First-principles data

Within r²SCAN+rVV10, a surface Hf atom (bonded to 6 O, and to F of the adsorbate; 1.5 Å below the adsorbate-free surface's top heavy atom) beside reacted SiMe3F (split into C3H9Si (on O) and F (on Hf)) on hydroxylated m-HfO$_{2}$($\bar{1}$11) slab with 2.3 singly coordinated and 2.3 bridge-bonded OH groups per nm² of surface (coverage 0.76 per nm²) (remark: other products may be lower) is found to have a smallest bond length d(Hf–O) of 2.06 Å, a max. Hf-O bond distance of 2.26 Å and a Hf–F(ads) bond length of 2.01 Å.